DFT results

compound, system, theory, remark, result
a Si dangling bond (backed by three O) near the interface of SiO2 on Si(001) (model 2), "2.6 Å into the amorphous SiO2 from interface 1, total charge 0, reaction: Si-H + H2S → Si-SH + H2", DFT-HSE06, "one path at one site in one model; more than one step, with one saddle converged; not checked against measurements", "E_a,fwd 2.51 eV; backward barrier 2.27 eV"
rutile (TiO2), "titanium-site iridium, charge 0, spin 1/2, about C2h symmetry, nucleus: Ti with 6 O at 1.92 to 1.99 Å, 3.59 Å from the atom with the most spin, mean of 4 alike", DFT-HSE06, hardly checked against measurements for such a metal, ⁴⁷Ti hyperfine matrix eigenvalue with the smallest absolute value 0.25 MHz; ⁴⁷Ti principal hyperfine coupling constant (intermediate in magnitude) 0.51 MHz; ⁴⁷Ti principal hyperfine coupling constant (largest in magnitude) 0.72 MHz; core-polarization (CP) term of the ⁴⁷Ti contact hyperfine interaction 0.18 MHz
"gallium zinc oxide (amorphous, 1 Ga per 2 Zn)", "O atom (bonded to 1 Ga and 2 Zn; to 2 Ga and 2 Zn without the defect; 2.01 Å from the defect) at an O vacancy (charge +2; the missing O was bonded to 3 Zn; nearest metals Zn at 2.1 Å, Zn at 2.7 Å, Zn at 2.7 Å, Ga at 3.2 Å and Zn at 3.3 Å)", DFT-r2SCAN, "not checked against measurements; a learned potential made the glass; includes a lasting rearrangement of the glass; without the cell's charged background, about 0.2 eV higher per unit of positive charge; with the core hole its sign may differ", O 1s BE shift (initial state only) vs. mean O BE of the defect-free film 0.12 eV; initial-state O 1s core-level binding energy shift relative to the same atom in the defect-free structure 0.17 eV
"CoSi2(111) (bare, Si-Co-Si termination)", "Cl atom (bonded to Si of the surface; one of 2 alike) of reacted PCl3 (split into P (on Co and Si), 2 × Cl (on Si) and Cl (on Co and Si)), surface concentration Γ = 0.91 nm⁻²", r2SCAN ΔSCF on r2SCAN+rVV10 geometries, "its lab check passed, but had no case like this; other products may be lower", Cl 2p3/2 core-level binding energy relative to E_F (calibrated against one experimental peak) 198.34 eV